According to HSE06 on r2SCAN geometries, an In atom (bonded to 5 O and 1 H; to 6 O without the defect; 2.31 Å from the defect) at an O vacancy holding two H (charge 0; as two H on metals; the missing O was bonded to 2 In, 1 Ga and 1 Zn; nearest metals Ga at 1.8 Å, In at 2.2 Å, In at 2.3 Å, Zn at 2.3 Å and In at 3.6 Å) in melt-quenched amorphous InGaZnO4 (quench rate 270 K/ps) (remark: such values missed their lab check, which had only other elements; a learned potential made the glass) has a quadrupole coupling C_Q of ¹¹⁵In of 237 MHz.